Simulation summary

Calculations on Ta substituting for Nb (site 1 of 2) in NbWS4 (Cm) (1 in 6) with LDA (remark: doubtful: it includes the strain energy of another functional's geometry) yield a ΔE$_{sub}$ of 0.1 eV.